Simulation summary

Formula, Space group, Case, Method, Remark, Isotropic part of the ¹¹⁵In hyperfine interaction [MHz], Anisotropic ¹¹⁵In hyperfine interaction constant b (A∥ = a + 2b) [MHz]
IGZO, P2/m, "Ir-on-Ga substitution, Ga and Zn ordered in rows, charge +1, spin 1/2, about Cs symmetry, nucleus: In with 6 O at 2.16 to 2.23 Å, 5.0 Å from the atom with the most spin, mean of 2 alike", PBEsol on HSE06 geometries, the isotropic part lacks core polarization, 8.16, 0.22
bixbyite indium oxide, Ia-3, "Mn-on-In substitution, charge 0, spin 2, on the In site with 6 O at a mean 2.19 Å, about C2 symmetry, nucleus: In with 6 O at 2.13 to 2.28 Å, 3.77 Å from the atom with the most spin, mean of 2 alike", HSE06 hybrid DFT, the isotropic part lacks core polarization, 10.0, 0.60
indium phosphide, -, "phosphorus–indium divacancy (V_P–V_In), charge -1, spin 1/2, about C3v symmetry, nucleus: In with 4 P at 2.56 to 2.58 Å, 4.01 Å from the atom with the most spin, mean of 6 alike", HSE06 hybrid DFT, this charge is never the stable one; the isotropic part lacks core polarization, 37.7, 2.35